At the r2SCAN+rVV10 level, the (101) surface of BeGeAs2 in I-42d shows an E_surf of 1.12 J m⁻².
According to r2SCAN+rVV10, the orthorhombic CrYB4(211) surface in #55 has an E_surf of 2.83 J m⁻².
According to r2SCAN, the cubic Fe4MnY(311) surface in #216 has an E_surf of 1.64 J m⁻².
According to r2SCAN, the tetragonal IrCaSi3(100) surface in #107 has an E_surf of 1.15 J m⁻².